Q: What does PBEsol give for the band of the bend of SiH bonded to three Si (4 modes per cell) at the reacting site after the step SiH2Cl2(g) → SiH2Cl* + Cl* (at two bonded surface atoms (bare Ge and bare Ge)) on otherwise H-terminated Si(110) (A_cell = 1.3 nm²) (remark: the product may have lower forms)?
A: The harmonic wavenumber (intensity-weighted mean) is 585 cm-1.

Task: estimate the PBEsol result for the band of the Si-H stretch of SiH bonded to three Ge (one mode per cell) at the reacting site after the step Si-H* + Hf(NMe2)4 → Si-Hf(NMe2)3* + HNMe2 on Si₀.₅Ge₀.₅(100)-(2×1):H (one H bonded to each dimer atom) (A_cell = 1.2 nm²) (remark: one random arrangement of the alloy; the product may have lower forms).
Answer: harmonic wavenumber 2064 cm-1

Q: What does ωB97X-D3(BJ) give for gaseous GaOF⁺ (doublet, cation of: fluorooxogallium)?
A: The harmonic wavenumber (mode 1 of 4 in ascending order) is 168 cm-1, the harmonic wavenumber (mode 2 of 4 in ascending order) is 173 cm-1, the harmonic wavenumber (mode 3 of 4 in ascending order) is 703 cm-1 and the harmonic wavenumber (mode 4 of 4 in ascending order) is 892 cm-1.

Task: estimate the HSE06 at r2SCAN's lattice result for the (N_{O} + Fᵢ) complex in α-quartz silica in No. 154 (charge -1, C1 symmetry, local vibrational mode: the only one, an asymmetric Si-N-Si stretch, in a phonon gap) (remark: its lab check passed, but had no case like this).
Answer: harmonic wavenumber 1034 cm-1